First-principles data

DFT-PBEsol run on Σ5 (210)[001] symmetric tilt GB in CsCl-type RuAl with Cl on Ru sites, 0.84 solute atoms per nm² (remark: not checked against measurements) finished: segregation energy at the most favorable site relative to the corresponding bulk RuAl site, negative if segregating = -1.45 eV